Computed values

Y₃MgAu₃In₂ (Amm2) by r²SCAN => field gradient's asymmetry (Mg) 0.04
CaNi₂Pt (R3̄m) by r²SCAN => field gradient's asymmetry (Ni) 0.15
La₂Rh₄PtB₄ (Fmmm) by r²SCAN => field gradient's asymmetry (B) 0.28
La₂RhPt₄Ga₃ (P4̄m2) by r²SCAN => field gradient's asymmetry (La) 0.25
NiPt6Sb (Fmmm) by r²SCAN => field gradient's asymmetry (Ni) 0.63
BaCa₂Zn (P4/mmm) by r²SCAN => field gradient's asymmetry (Zn) 0.00, quadrupole coupling size (Zn) 1.77 MHz, highest NQR line (Zn) 0.530 MHz
HfOsAs (P6̄2m) by r²SCAN => field gradient's asymmetry (Hf) 0.56, field gradient Vzz (Os) 2.41 ×10²¹ V/m², field gradient's asymmetry (Os) 0.76
AgIrF₆ (C2/m) by r²SCAN => field gradient's asymmetry (Ag) 0.11, field gradient Vzz (Ir) 35.6 ×10²¹ V/m², field gradient's asymmetry (Ir) 0.35, quadrupole coupling size (Ir) 703 MHz, highest NQR line (Ir) 359 MHz
Co2IrO6 (P42/mnm) by r2SCAN+U => field gradient's asymmetry (Co) 0.26, field gradient Vzz (Ir) -40.3 ×10²¹ V/m², field gradient's asymmetry (Ir) 0.33
MgCo2IrC (P4/mmm) by r²SCAN => field gradient's asymmetry (Co) 0.85
TiNiRuPt (Pmmm) by r²SCAN => field gradient's asymmetry (Ni) 0.10
Sr₄InP (P4/mmm) by r²SCAN => field gradient's asymmetry (Sr) 0.01, field gradient Vzz (In) 7.59 ×10²¹ V/m²
PdAu₆In (Amm2) by r²SCAN => field gradient's asymmetry (Pd) 0.02
LaIr₂Si (I4₁/amd) by r²SCAN => field gradient's asymmetry (La) 0.28
La₅Zn (P4/mmm) by r²SCAN => field gradient's asymmetry (Zn) 0.00
Sc3In3ZrSe8 (R-3m) by r2SCAN+rVV10 => field gradient's asymmetry (In) 0.11
HfZr₂Au₆ (C2/m) by r²SCAN => field gradient's asymmetry (Hf) 0.51
LaYPtCu (Amm2) by r²SCAN => field gradient's asymmetry (La) 0.29
Pd₄Pt₄Al (I4/mmm) by r²SCAN => field gradient's asymmetry (Pd) 0.88, field gradient Vzz (Pt) -0.72 ×10²¹ V/m², field gradient's asymmetry (Pt) 0.54
Sr₂GdOsO₆ (P2₁/c) by r²SCAN => field gradient's asymmetry (Gd) 0.12
Sc₂RuPtGa₄ (Amm2) by r²SCAN => field gradient's asymmetry (Ru) 0.49, field gradient Vzz (Pt) 19.4 ×10²¹ V/m², field gradient's asymmetry (Pt) 0.12
LaCuAuSn₂ (P4/nmm) by r²SCAN => field gradient's asymmetry (Au) 0.00, quadrupole coupling size (Au) 137 MHz, highest NQR line (Au) 68.4 MHz
NbRhPt (Cmcm) by r²SCAN => field gradient's asymmetry (Rh) 0.79
LaAuGa₂ (Cmcm) by r²SCAN => field gradient's asymmetry (La) 0.04, field gradient Vzz (Au) 1.74 ×10²¹ V/m², field gradient's asymmetry (Au) 0.20